Simulation summary

DFT-HSE06 gives cubic LiScRhPt (space group F-43m) (in the unit cell of MgScRhPt) an elastic modulus C44 of 47.09 GPa, a Hill-averaged Poisson ratio of 0.321, a longitudinal sound speed in the polycrystalline material of 4.008 km s⁻¹, a S-wave velocity of the polycrystalline material of 2.060 km s⁻¹ and a Debye temperature derived from elastic moduli of 272.8 K.

optPBE-vdW gives ZnAlNSe (space group R3m) an elastic modulus C44 of 35.38 GPa, a Hill-averaged Poisson ratio of 0.291, a longitudinal sound speed in the polycrystalline material of 5.854 km s⁻¹, a S-wave velocity of the polycrystalline material of 3.180 km s⁻¹ and a Debye temperature derived from elastic moduli of 417.8 K.

PET-OMat-S (machine-learned potential) gives tetragonal Ru12Al2Ge (space group I4/m) an elastic modulus C44 of 97.24 GPa, a Hill-averaged Poisson ratio of 0.347, a longitudinal sound speed in the polycrystalline material of 5.845 km s⁻¹, a S-wave velocity of the polycrystalline material of 2.829 km s⁻¹ and a Debye temperature derived from elastic moduli of 393.4 K.

DFT-r2SCAN predicts that tetragonal Co4AgTi5 (space group P4/mmm) (remark: doubtful) has an elastic modulus C44 of 76.95 GPa, a Hill-averaged Poisson ratio of 0.290, a longitudinal sound speed in the polycrystalline material of 5.917 km s⁻¹, a S-wave velocity of the polycrystalline material of 3.215 km s⁻¹ and a Debye temperature derived from elastic moduli of 441.8 K.

SevenNet-0 (machine-learned potential) predicts that trigonal Ti3CrAl2C2 (space group P3m1) has an elastic modulus C44 of 57.91 GPa, a Hill-averaged Poisson ratio of 0.324, a longitudinal sound speed in the polycrystalline material of 7.338 km s⁻¹, a S-wave velocity of the polycrystalline material of 3.742 km s⁻¹ and a Debye temperature derived from elastic moduli of 528.3 K.

PET-OMat-S (machine-learned potential) gives trigonal NiCu4Al5 (space group P3m1) an elastic modulus C44 of 16.83 GPa, a Hill-averaged Poisson ratio of 0.386, a longitudinal sound speed in the polycrystalline material of 5.183 km s⁻¹, a S-wave velocity of the polycrystalline material of 2.236 km s⁻¹ and a Debye temperature derived from elastic moduli of 315.5 K.

MACE-MPA-0 (machine-learned potential) gives RbBeP (space group P63/mmc) an elastic modulus C44 of 15.31 GPa, a Hill-averaged Poisson ratio of 0.220, a longitudinal sound speed in the polycrystalline material of 5.271 km s⁻¹, a S-wave velocity of the polycrystalline material of 3.159 km s⁻¹ and a Debye temperature derived from elastic moduli of 367.9 K.

PET-OMAD-S (machine-learned potential) predicts that rhombohedral TiMoCN (space group R3m) has an elastic modulus C44 of 194.0 GPa, a Hill-averaged Poisson ratio of 0.262, a longitudinal sound speed in the polycrystalline material of 8.341 km s⁻¹, a S-wave velocity of the polycrystalline material of 4.736 km s⁻¹ and a Debye temperature derived from elastic moduli of 732.8 K.

PET-OMat-S (machine-learned potential) gives hexagonal RuGe (space group P6/mmm) an elastic modulus C44 of 81.59 GPa and a Hill-averaged Poisson ratio of 0.327.

Stillinger-Weber (force field) gives trigonal Cd3Zn3S2Te4 (space group P3m1) an elastic modulus C44 of 23.40 GPa, a Hill-averaged Poisson ratio of 0.309, a longitudinal sound speed in the polycrystalline material of 3.968 km s⁻¹, a S-wave velocity of the polycrystalline material of 2.086 km s⁻¹ and a Debye temperature derived from elastic moduli of 229.2 K.

PET-MAD-S 1.6 (machine-learned potential) gives rhombohedral Na2Li2CaBi2 (space group R-3m) an elastic modulus C44 of 18.46 GPa, a Hill-averaged Poisson ratio of 0.183, a longitudinal sound speed in the polycrystalline material of 3.343 km s⁻¹, a S-wave velocity of the polycrystalline material of 2.082 km s⁻¹ and a Debye temperature derived from elastic moduli of 228.9 K.

PET-OMat-S (machine-learned potential) predicts that tetragonal Ag8Ga (space group I4/mmm) (in the unit cell of Ag8Pb) has an elastic modulus C44 of 20.62 GPa, a Hill-averaged Poisson ratio of 0.378, a longitudinal sound speed in the polycrystalline material of 2.840 km s⁻¹, a S-wave velocity of the polycrystalline material of 1.259 km s⁻¹ and a Debye temperature derived from elastic moduli of 158.3 K.